First-principles data

compound & system & theory & net Bader charge of the reacting Ti atom at the TS [e] & net Bader charge of the reacting N atom at the TS [e] & net Bader charge of the reacting C atom at the TS [e] & net Bader charge of the reacting H atom at the TS [e] \\
\hline
TiN (100), bare & reaction Et2S → C4H9S* + H* (by C-H scission, with the H going to the surface's N; Et2S = diethyl sulfide), 1.16 nm² cell & r2SCAN+rVV10 & 1.87 & -1.73 & -0.33 & 0.34 \\